DFT results

Crystal & Symmetry & Case & Method & Result \\
\hline
molybdenum cobalt boride (Mo2Co21B6) & Fm-3m & - & PBEsol+DMFT at 600 K with a fixed double counting, paramagnetic & energy gap from paramagnetic DMFT 0.0 eV; mass enhancement m*/m from DFT+DMFT 1.85; Sommerfeld constant per formula unit calculated within DMFT 246.1 mJ/(mol K²); maximum instantaneous local moment along a single axis (DMFT) 1.78 μB; largest long-time local moment (z component, paramagnetic DMFT) 0.74 μB \\
cobalt hydride (Co4H) & P-3m1 & double counting: fixed, kelvin: 600 & r2SCAN+DMFT at 600 K with a fixed double counting, paramagnetic & energy gap from paramagnetic DMFT 0.0 eV \\
h-Fe3O4 & Cmcm & double counting: fixed, bands: pbesol, kelvin: 600 & PBEsol+DMFT at 600 K with a fixed double counting, paramagnetic & energy gap from paramagnetic DMFT 0.0 eV; largest long-time local moment (z component, paramagnetic DMFT) 4.02 μB; maximum instantaneous local moment along a single axis (DMFT) 4.09 μB \\
hafnium titanium nitride (Hf2TiN3) & I4/mmm & j: 0.0, double counting: following, bands: r2scan, kelvin: 600 & r2SCAN+DMFT at 600 K with J = 0 eV, paramagnetic & energy gap from paramagnetic DMFT 0.0 eV; mass enhancement m*/m from DFT+DMFT 1.15; Sommerfeld constant per formula unit calculated within DMFT 5.3 mJ/(mol K²); largest long-time local moment (z component, paramagnetic DMFT) 0.10 μB; maximum instantaneous local moment along a single axis (DMFT) 1.353 μB \\